DFT results

According to r2SCAN+rVV10, Ag3Au2 [No. 139] has a bulk modulus of 134 GPa.
At the r2SCAN+rVV10 level, HgCdAs2P2 [No. 7] shows a magnetic moment of 0.00 μB per atom.
According to r²SCAN, B1 YTe has a density of 6.14 g/cm³, an energy above competing phases of 36 meV/atom, a cohesive energy of 4.71 eV/atom and a states at Fermi level of 0.57 per eV per atom.
According to r²SCAN, Na2SeO4 [No. 63] has an electron effective mass of 0.55 electron masses.